rock-salt RbI
functional: r2SCAN
energy required to separate the solid into free neutral atoms: 2.73 eV/atom
measured: cohesive energy = 2.71 eV per atom (NaCl structure)

β-Ga2O3 (space group C2/m)
functional: r2SCAN+rVV10
energy required to separate the solid into free neutral atoms: 5.07 eV/atom
measured: cohesive energy = 4.94 eV per atom (heats of formation)

Ba2BiInS5 (space group Cmc21)
functional: r2SCAN
energy required to separate the solid into free neutral atoms: 4.09 eV/atom

B2 NiGa (space group Pm-3m), on the r2SCAN structure
functional: RPA
energy required to separate the solid into free neutral atoms: 3.87 eV/atom

ZrIrSn (space group P-62c), on the r2SCAN structure
functional: RPA
energy required to separate the solid into free neutral atoms: 6.35 eV/atom

Al2Mn3Si3O12 (space group Ia-3d)
functional: r2SCAN+rVV10
energy required to separate the solid into free neutral atoms: 6.18 eV/atom

InBa3S4Cl (space group I4/mcm)
functional: r2SCAN+rVV10
energy required to separate the solid into free neutral atoms: 4.69 eV/atom

ScAu2 (space group I4/mmm)
functional: r2SCAN+rVV10
energy required to separate the solid into free neutral atoms: 4.82 eV/atom